Computed values

compound; space group; case; functional; remark; activation energy for Ir-vacancy-mediated diffusion at equilibrium under Ir-rich conditions, referenced to the most stable site [eV]; equilibrium Ea for Ir-vacancy-assisted diffusion from the ground-state site, Si-rich [eV]
IrSi (iridium monosilicide); Pnma, orthorhombic; gold impurity atoms dissolved, rich limits set by the pure elements or spontaneous vacancies, ignoring other compounds; optB86b-vdW on r2SCAN geometries; "the same calculation in r2SCAN missed its lab check; this route is in doubt"; 4.47; 3.18